{"formula": "BiSbSe3", "case": "2D form", "xc": "HSE06@PBE", "calculated energy gap [eV]": 1.12}